Simulation summary

1. rhombohedral ScAlO₃ (R3m): PBE K_0 193 GPa [experimental value: ScAlO3 (GdFeO3-type perovskite, Pnma): bulk modulus = 218 GPa (isothermal, from high-pressure compression)]
2. monoclinic AgTiS₂ (C2/m): MACE-MPA-0 (machine-learned potential) K_0 54 GPa